Computed values

r2SCAN+rVV10 gives Ag2GaSbSe4 in I-4 (remark: has imaginary modes; without LO-TO splitting) a highest optical phonon frequency at Γ of 228 1/cm.

HSE06 + spin-orbit coupling gives n-type conduction in CaPO3F·2H2O in P-1 a Seebeck coefficient (1e+18 cm⁻³ doping, 900 K) of -553 μV/K, a Seebeck coefficient (1e+19 cm⁻³ doping, 900 K) of -356 μV/K and a Seebeck coefficient (1e+20 cm⁻³ doping, 900 K) of -171 μV/K.

r2SCAN+rVV10 gives MgH2P2O6·4H2O in P-1 an average vibrational frequency of the magnesium atoms of 326 1/cm, an average vibrational frequency of the hydrogen atoms of 1670 1/cm, an average vibrational frequency of the phosphorus atoms of 594 1/cm and an average vibrational frequency of the oxygen atoms of 450 1/cm.

r2SCAN predicts that palladium(II) selenide in P4_2/m has an averaged Pd self-IFC of 158 N/m and an averaged Se self-IFC of 177 N/m.

r2SCAN predicts that Ba2Ga2SiO7 in P21 has a wavenumber of the most intense Raman band of 485 1/cm, an area percentage of the strongest Raman peak of 12, an absolute Raman efficiency of the dominant peak of 19 ×10⁻⁹ per cm per sr, a total Raman scattering efficiency of 160 ×10⁻⁹ per cm per sr and a directionally averaged high-frequency permittivity of 3.09.

r2SCAN + spin-orbit coupling predicts that rhombohedral Sb2Se3 in R-3m (remark: The undoped crystal's own electrons and holes change the coefficient by 10 μV/K or more up to 10¹⁸ per cm³ at 300 K, up to 10¹⁹ at 600 K and up to 10²⁰ at 900 K, and the second set's often at heavier doping and lower temperature too. Those values hang on the gap, and on giving electrons and holes the same relaxation time. r2SCAN usually makes a gap too narrow. HSE06 gives these bands a gap of 0.19 eV) has a conductivity-to-relaxation-time ratio (undoped, a direction, 300 K) of 0.11 ×10¹⁸ per Ω m s, a conductivity-to-relaxation-time ratio (undoped, a direction, 600 K) of 0.74 ×10¹⁸ per Ω m s, a conductivity-to-relaxation-time ratio (undoped, a direction, 900 K) of 2.3 ×10¹⁸ per Ω m s, an intrinsic c-axis conductivity normalised by the relaxation time τ at room temperature of 0.086 ×10¹⁸ per Ω m s, an intrinsic c-axis conductivity normalised by the relaxation time τ at 600 K of 0.42 ×10¹⁸ per Ω m s and an intrinsic c-axis conductivity normalised by the relaxation time τ at 900 K of 1.1 ×10¹⁸ per Ω m s.

r2SCAN+rVV10 gives LiBaP in P6_3/mmc an averaged Li self-IFC of 44 N/m, an averaged Ba self-IFC of 63 N/m and an averaged P self-IFC of 70 N/m.

r2SCAN+rVV10 predicts that Ba3TaAs3O in Pnma has an As rms displacement from equilibrium along a, ⟨u_a²⟩^(1/2), at 298 K of 0.114 Å, an rms displacement of As along the b axis at 298 K of 0.115 Å, an As c-axis RMS displacement at 298 K of 0.113 Å, an O rms displacement from equilibrium along a, ⟨u_a²⟩^(1/2), at 298 K of 0.092 Å, an rms displacement of O along the b axis at 298 K of 0.110 Å and an O c-axis RMS displacement at 298 K of 0.112 Å.